| formula | space group | case | method | Au site moment, m(Au) [μB] |
|---|---|---|---|---|
| nickel | Fm-3m, cubic | Au solute atom at the (111) surface, top-layer Au_Ni substitution at the foot of the A step, unreconstructed (557) vicinal with 12.0 Å wide terraces, 1 Au per 7.3 Å of step | RPBE on rescaled PBEsol geometries | 0.0 |